DFT results

crystal  symmetry  case  theory  remark  result
BiAsO3  P21/c  -  r2SCAN+D4  -  shear modulus of elasticity 17 GPa; Young's modulus of elasticity 44 GPa
TaPd2  I4/mmm  neutral vacancy on the Pd sublattice (VPd)  DFT-LDA  -  total magnetic moment difference (cell with one vacancy minus perfect cell) 0.00 μ_B
SrSiN2  I-42d  -  DFT (r2SCAN)  -  K0 146 GPa
(201) LaCu16Hg7AlSi7Te32 surface  P-42m  -  DFT (r2SCAN)  perhaps lowered by a distortion  specific surface energy 0.3 J/m²
Y4GaSe3  Pm-3m  -  DFT (r2SCAN)  -  D_calc 5.64 g/cm³; decomposition energy (negative if stable) 4 meV atom⁻¹; cohesive energy of the solid 5.12 eV atom⁻¹; DOS(EF) 0.27 per eV per atom
(110) Sr2LuNbO6 surface  P21/c  -  DFT (r2SCAN)  -  specific surface energy 1.2 J/m²
Ag5V2O8  P-4  -  DFT (r2SCAN)  -  shear modulus of elasticity 12 GPa; Young's modulus of elasticity 33 GPa
AgGeH2SI3  Cc  carriers: holes  HSE06 with spin-orbit coupling where it matters, at 300 K  -  HSE06 hole DOS mass 0.58 mₑ
(01-14) Hf2Zr6N surface  P-3m1  -  DFT (r2SCAN)  -  specific surface energy 1.7 J/m²
Mn2TiO5  C2/c  -  hybrid DFT (HSE06)  -  formation energy from the elements -2.3 eV atom⁻¹
Mn2Os3Si  P-62m  -  DFT (r2SCAN)  -  D_calc 14.52 g/cm³; decomposition energy (negative if stable) 181 meV atom⁻¹; cohesive energy of the solid 5.94 eV atom⁻¹; DOS(EF) 0.67 per eV per atom
AlGe2AsO8  Cmmm  -  DFT (r2SCAN)  -  D_calc 5.69 g/cm³; decomposition energy (negative if stable) 11 meV atom⁻¹; cohesive energy of the solid 5.06 eV atom⁻¹